Calculated properties

HfSiO₄/Si(001) stack, model's only Hf atom bonded to five O in the amorphous HfSiO4 in a stack / PBEsol on HSE06 geometries (remark: atoms' shifts narrowly missed their lab check; one small model of the interface; the frozen core made Hf's shifts 21% too large in test molecules) / Hf 4f binding energy shift in the initial-state approximation, relative to the average binding energy in the interior of the amorphous HfSiO₄ -0.11 eV
antiparallel bilayer of CdI2-type PbCl2 on InSe sliding from AbbA BaC to AbbA CbA stacking, atomic planes listed from the bottom, A/B/C for anions, layers strained to share one in-plane unit cell / optB86b-vdW (remark: not checked against measurements; sensitive to the choice of valence shells) / interlayer binding energy (in AbbA CbA stacking) 15.75 meV/Å² / sliding barrier (out of AbbA CbA stacking) 18.93 meV per unit cell / sliding barrier per area (out of AbbA CbA stacking) 1.309 meV/Å² / sliding barrier (out of AbbA BaC stacking) 18.34 meV per unit cell / peak interlayer shear stress (out of AbbA CbA stacking) 287 MPa